Computed values

We ran scalar-relativistic r²SCAN on an isolated pair of neutral Rb and Y atoms (lowest electronic state found, spin-unrestricted) and found that its expectation value of S² (0.7 Å apart) is 0.00, its expectation value of S² (0.8 Å apart) is 0.00, its expectation value of S² (0.9 Å apart) is 2.01, its expectation value of S² (1 Å apart) is 0.00, its expectation value of S² (1.1 Å apart) is 0.00 and its expectation value of S² (1.2 Å apart) is 1.01.

When the originally adsorbate-free (111) facet of bixbyite In$_{2}$O$_{3}$ after an uptake of 5.1 HCl per nm² (1.78 nm² slab cell) is calculated with HSE06//r²SCAN+rVV10 (remark: a rebuilt layer, which a real surface needn't reach), the highest occupied level of the slab's upper half (relative to vacuum) is -8.05 eV and the lowest unoccupied level of the slab's upper half (relative to vacuum) is -5.30 eV.

When Sc_Al at the 180° domain wall parallel to (10$\bar{1}$0) in hexagonal wurtzite AlN (IDB*-type inversion domain wall (zigzag), defect in the 0 charge state, areal defect density 1/93 Å⁻²) is calculated with r²SCAN+rVV10 (remark: not checked against measurements), the binding energy to the wall (positive if they attract) is 0.077 eV and the size of its energy difference between the two domains is 0.000 eV.

We ran r²SCAN with HSE06 band edges + a polaron self-interaction correction on a Ga$_{\mathrm{Si}}$ center in silicon carbodiimide nitride in Aea2, #41 (remark: this method missed its lab check on levels) and found that its zero phonon line (electron capture at charge 0) is 4.40 eV, its relaxation energy (electron capture at charge 0) is 0.73 eV, its mean phonon energy (electron capture at charge 0) is 83 meV, its lower bound on the Huang Rhys factor (electron capture at charge 0) is 8.7, its classical barrier to nonradiative capture (electron capture at charge 0) is 4.63 eV and its emission width at 300 K (electron capture at charge 0) is 0.60 eV.

When the reaction Ru(tmm)(CO)3 → Ru(tmm)(CO)2* + CO* (Ru(tmm)(CO)3 = tricarbonyl(trimethylenemethane)ruthenium) at a full inhibitor layer of trimethoxy(propyl)silane (bound by Si(nPr)(OMe)3 → SiC6H15O3* + ½ H2; 1.9 per nm²) on clean ruthenium (0001) surface (10 Pa gas pressure, 1.57 nm² cell) is calculated with transition-state theory on optB88-vdW//r²SCAN+rVV10 (remark: not checked against measurements; from a constrained structure, not a true saddle; the inhibitors move aside, over an unknown barrier; the top may be a constrained point on the way into the layer; with estimated vibrations), the log10 of the rate constant of the reaction from the adsorbed state in s⁻¹ (250 °C) is 1.1.

When Si on Hf's site next to interstitial O in monoclinic HfO2 in P21/c (charge -1, spin 1/2, about C1 symmetry, nucleus: Si with 4 O at 1.63 to 1.66 Å, part of the defect, 3.09 Å from the atom with the most spin) is calculated with PBEsol on HSE06 geometries (remark: this charge is never the stable one; the isotropic part lacks core polarization), the isotropic ²⁹Si hyperfine coupling a is 3.24 MHz and the axial ²⁹Si hyperfine coupling b (A∥ = a + 2b) is -2.34 MHz.

We ran ωB97M-V//PBE0-D3(BJ) on the gas-phase reaction InMe2 → InMe + Me (remark: not checked against measurements) and found that its bond dissociation enthalpy at 298 K is 112.3 kJ/mol, its Gibbs energy of reaction at 298 K and 1 bar is 78 kJ/mol, its Gibbs energy of reaction at 500 K and 1 bar is 53 kJ/mol and its Gibbs energy of reaction at 700 K and 1 bar is 27 kJ/mol.

When the Σ11 (110) twist grain boundary in bcc Mo is calculated with r²SCAN, the shortest Mo-Mo distance is 2.58 Å.

When the gas-phase reaction Cu(iPr-amd) → Cu(CH3) + CH3CH(CH3)NC(CH3)NCHCH3 (iPr-amd: N,N'-diisopropylacetamidinate) is calculated with PBE0-D3(BJ) (remark: the same calculation in ωB97M-V missed its lab check on main-group barriers; the saddle lies below the separated products), the activation enthalpy at 298 K (one step) is 90.2 kJ/mol and the activation entropy at 298 K and 1 bar (one step) is -20 J/(mol K).

We ran DD-PBE0 on HSE06 geometries on O on C's site next to a vacancy of C in 4H-SiC in P63mc (4H polytype, charge +1, spin 1/2, on the hexagonal site of C and the quasi-cubic site of C, about Cs symmetry, nucleus: Si with 4 C at 1.88 to 1.93 Å, 3.12 Å from the atom with the most spin, mean of 2 alike) (remark: rough, as it's sensitive to the k-mesh; the isotropic part lacks core polarization) and found that its isotropic ²⁹Si hyperfine coupling a is -6.68 MHz and its axial ²⁹Si hyperfine coupling b (A∥ = a + 2b) is -1.04 MHz.

When one antimony atom on a suspended hexagonal BN single layer containing a double vacancy (at the energy maximum along the penetration reaction coordinate) is calculated with r²SCAN+rVV10, the deformation energy of the sheet is 2.30 eV.

When NH$_{3}$-assisted hydrolysis of the Si–N bond in the silicon nitride cluster model Si(OH)$_{3}$-NHSiH$_{3}$ in aqueous solution (3 added explicit waters, c(etchant) = 1 mol/L, along the associative path) is calculated with LC-ωPBE-D3(BJ)/SMD//B3LYP-D4 (remark: this method missed its lab check), the Gibbs energy of the product complex relative to the separated reactants (25 °C) is -14.9 kJ/mol.

We ran LAK on r²SCAN geometries on an O atom (bonded to 2 Ga and 1 Zn at 1.81 to 1.97 Å) in non-crystalline InGaZnO$_{4}$ formed by cooling at 270 kelvin per picosecond (defect-free, melt-quenched sample 8) (remark: such values missed their lab check; a learned potential made the glass) and found that its quadrupole coupling C_Q of ¹⁷O is 4.78 MHz.

We ran PBEsol on rescaled r²SCAN geometries on cleavage on the (101) plane of molybdenum disilicide in I4/mmm, #139 (C11b structure, cleaved between layers 0.98 Å apart, both surfaces Si-terminated) (remark: not checked against measurements) and found that its relaxed work of separation (both faces together, in the 1×1 cell) is 5.01 J/m², its rigid work of separation (both faces together, unrelaxed) is 5.31 J/m² and its peak traction (in rigid separation, estimated at r2SCAN's peak opening) is 39.3 GPa.

When the gas-phase dissociative ionization e⁻ + TaCl2(NMe2) → TaCl(NMe2) + Cl⁺ + 2 e⁻ is calculated with ωB97M-V//ωB97X-D3(BJ) (remark: not checked against measurements; a ground state's spin is unsure; spin-contaminated), the thermochemical threshold energy at 0 K is 17.82 eV.

When H$_{2}$O* → OH* + H* on O-precovered, Al-terminated RuAl(100) (20.5 O/nm²) (slab cell with a surface area of 1.07 nm²) is calculated with harmonic transition-state theory on r²SCAN+rVV10//rev-vdW-DF2 (remark: the same calculation in rev-vdW-DF2 missed its lab check on clean surfaces' barriers; the surface itself rearranges; the layer has a lower arrangement that the search missed; the barrier may be too high, as the path starts above the reactants' lowest state; the layer rearranges into a higher form than its reference, and a lower one may exist; may include a further rebuilding of the surface), the log10 of the forward rate constant in s⁻¹ (200 °C) is -9.0, the log10 of the forward rate constant in s⁻¹ (300 °C) is -5.1 and the log10 of the forward rate constant in s⁻¹ (400 °C) is -2.4.

When a pair of neutral Ti and Pb atoms in vacuum (lowest-energy spin-unrestricted solution found) is calculated with scalar-relativistic r²SCAN, the net number of unpaired spins (0.3 Å apart) is 0.00, the net number of unpaired spins (0.35 Å apart) is 0.00, the net number of unpaired spins (0.4 Å apart) is 0.00, the net number of unpaired spins (0.45 Å apart) is 0.00, the net number of unpaired spins (0.5 Å apart) is 0.00 and the net number of unpaired spins (0.6 Å apart) is 2.

We ran HSE06 on r²SCAN geometries on a Zn atom (bonded to 4 O; to 5 O without the defect; 2.53 Å from the defect) at an O vacancy (charge +2; the missing O was bonded to 2 In, 1 Ga and 1 Zn; nearest metals Ga at 2.1 Å, In at 2.3 Å, Zn at 2.5 Å, In at 2.7 Å and Ga at 3.6 Å) in amorphous mixed oxide of indium, gallium and zinc in the atomic proportions 1:3:2 (remark: such values missed their lab check; a learned potential made the glass; includes a lasting rearrangement of the glass) and found that its quadrupole coupling C_Q of ⁶⁷Zn is 30.8 MHz.

We ran r²SCAN-D4//ωB97X-D3(BJ) on the gas-phase dissociation Y(vinyl)Cl2 → Y(vinyl)Cl + Cl (remark: not checked against measurements) and found that its bond dissociation energy at 0 K is 5.38 eV.

When a pair of neutral He and Cs atoms in vacuum (pair energy minus the sum of the isolated-atom energies, lowest state found) is calculated with scalar-relativistic r²SCAN (remark: not checked against measurements), the interaction energy (2.4 Å apart) is 0.409 eV, the interaction energy (2.6 Å apart) is 0.240 eV, the interaction energy (2.8 Å apart) is 0.154 eV, the interaction energy (3 Å apart) is 0.109 eV, the interaction energy (3.25 Å apart) is 0.078 eV and the interaction energy (3.5 Å apart) is 0.059 eV.

We ran HSE06 on r²SCAN geometries on an In atom (bonded to 5 O at 2.10 to 2.27 Å) in amorphous mixed oxide of indium, gallium and zinc in the atomic proportions 3:1:1 (defect-free, melt-quenched sample 3) (remark: such values missed their lab check, which had only other elements; a learned potential made the glass) and found that its quadrupole coupling C_Q of ¹¹⁵In is 195 MHz.

When the wet-etch step in which aqueous HF$_{2}$⁻ breaks the Ga-N bond of the GaN cluster model Ga(OH)$_{2}$(H$_{2}$O)-NHGa(OH)$_{2}$(H$_{2}$O) (3 additional explicit waters, etchant concentration 1 mol L⁻¹, via initial coordination of the entering ligand to the metal, not the lowest route located) is calculated with LC-ωPBE-D3(BJ)/SMD//B3LYP-D4 (remark: this method missed its lab check; the metal has fewer neighbors than in many solids, so may react far more easily than its film; the metal may hold too few waters; ωB97M-V's barriers on metals are below measured ones; forms with a further bridge, which can be much lower, were left out), the Gibbs energy barrier at 25 °C (largest rise from the reactants or any minimum reached first) is 65.1 kJ/mol.

We ran r²SCAN-D4/SMD//B3LYP-D4 on the aqueous cleavage of the Si-N bond of Si(NHSiH3)2(NH2)-NH2 (a cluster model of silicon nitride) by HF2⁻ (3 further explicit waters, etchant at 1 mol/L, an alternative to the lowest path found, associative path) (remark: this method missed its lab check; ωB97M-V's Si-N barriers are far below those from measured etch rates) and found that its Gibbs energy barrier at 25 °C (largest rise from the reactants or any minimum reached first) is 30.5 kJ/mol.

We ran r²SCAN on interstitially dissolved H at the [1$\bar{1}$0] symmetric tilt Σ3 (111) grain boundary in CsCl-type NiAl (most stable interstitial site, solute coverage of 1 atom per 0.57 nm²) (remark: not checked against measurements) and found that its segregation energy from an interstitial site in bulk NiAl (negative if bound) is -0.66 eV.

When an O atom (bonded to 2 Si at 1.62 to 1.64 Å with an angle of 130°; 2.6 Å from the defect's centre; 0.2 Å into the Si from the interface) at interstitial H (charge 0; spin moment 1 μB; 1.9 Å into the Si from the interface) in a stack of Si(001) with an overlayer of SiO$_{2}$ (model 2) is calculated with PBEsol ΔSCF on HSE06 geometries (remark: atoms' shifts narrowly missed their lab check; one small model of the interface; includes this model's interface dipole), the initial-state part of the O 1s shift (relative to the mean line inside the amorphous SiO2 without the defect) is -0.13 eV and the final-state (screening) part of the O 1s shift (relative to the mean line inside the amorphous SiO2 without the defect) is -1.26 eV.

When the product complex of the gas-phase reaction Hf(CH3O)(MeCp)2(CH3) + HOSiH2OSiH2OH → Hf(OSiH2OSiH2OH)(CH3O)(MeCp)(CH3) + MeCpH (singlet; second reactant: a molecular model of a pair of neighbouring silanols; surface modeled: silica; MeCpH: 1-methylcyclopentadiene) is calculated with ωB97X-D3(BJ), the H-C distance (bond that the reaction forms) is 1.10 Å and the H-C Mayer bond order (bond that the reaction forms) is 0.90.

We ran r²SCAN + T-matrix and Boltzmann transport on H on N's site in wurtzite AlN in P63mc (charge -2, H relaxed off the site, like an interstitial beside a vacancy, no free-carrier scattering, 1e20 defects/cm³) (remark: this method missed its lab check on dopants that give free carriers; the defect's scattering is probably a little low; its structure depends on the supercell's size) and found that its lattice thermal conductivity at 300 K (perpendicular to c) is 149 W/(m K) and its lattice thermal conductivity at 300 K (along c) is 148 W/(m K).

When a pair of neutral Cr and Ta atoms in vacuum (pair energy minus the sum of the isolated-atom energies, lowest state found) is calculated with scalar-relativistic r²SCAN (remark: not checked against measurements), the interaction energy (0.3 Å apart) is 9699.2 eV, the interaction energy (0.35 Å apart) is 6451.9 eV, the interaction energy (0.4 Å apart) is 4380.1 eV, the interaction energy (0.45 Å apart) is 3041.8 eV, the interaction energy (0.5 Å apart) is 2168.4 eV and the interaction energy (0.6 Å apart) is 1169.9 eV.

We ran r²SCAN+rVV10//rev-vdW-DF2 on CN adsorbed on Ni(111) (slab cell with a surface area of 0.85 nm²) (remark: not checked against measurements; the surface itself rearranges; at best metastable in rev-vdW-DF2) and found that its mean formation energy per adsorbate (10.6 per nm², against CH4(g), NH3(g) and H2(g)) is 3.09 eV.

We ran rev-vdW-DF2 on the surface dissociation step CH$_{3}$CHCH$_{2}$* + * → CH$_{3}$CHCH* + H* on Co/Si-terminated CoSi$_{2}$(110) (remark: this method missed its lab check; the barrier may be too low, as DFT didn't follow the whole path) and found that its activation barrier from the adsorbed reactant is 1.00 eV and its energy of the transition state relative to the gas-phase reactant is -0.36 eV.

When an isolated pair of neutral Ne and Pt atoms (lowest electronic state found, spin-unrestricted) is calculated with scalar-relativistic r²SCAN (remark: spin-contaminated, so the true ground state's may differ), the net number of unpaired spins (0.7 Å apart) is 0.00 and the net number of unpaired spins (0.8 Å apart) is 0.00.

We ran CCSD(T)//ωB97X-D3(BJ) on the gas-phase dissociative ionization e⁻ + Rh(CO)(NO) → Rh(CO)⁺ + NO + 2 e⁻ (remark: not checked against measurements; a large triples correction) and found that its thermochemical threshold energy at 0 K is 10.37 eV.